Calculated properties

* perovskite CaCrO3: r2SCAN+U density 4.44 g/cm³, decomposition energy (negative if stable) 46 meV per atom